{"formula": "monoclinic zirconia", "case": "platinum-for-zirconium substitution, net spin moment: 1 μB for charge -1, 0 μB for charge -2, metastable defect configuration for charge -1", "xc": "HSE06", "remark": "one charge is never the lowest (negative U); the host also self-traps holes; such values missed their lab check", "emission bandwidth at 0 K for hole capture by a center of charge -2 [eV]": 0.47}